r2SCAN gives the (10-14) surface plane of rhombohedral La2NS (R-3m) a surface energy of 0.7 J/m2.